{"formula": "YHfF7", "sg": "P2_1", "case": "temperature: 300", "xc": "Boltzmann equation in r2SCAN", "average phonon broadening relative to mode frequency at 300 K from the BTE with the r2SCAN functional [%]": 9.6}